Calculated properties

- Co4La2Ba2O11 [P2/m, no. 10]: r²SCAN+U largest local spin moment inside an integration sphere 2.60 Bohr magnetons
- AcCe2Rb3Se6 [C2/m, no. 12]: r²SCAN+rVV10 largest local spin moment inside an integration sphere 1.02 Bohr magnetons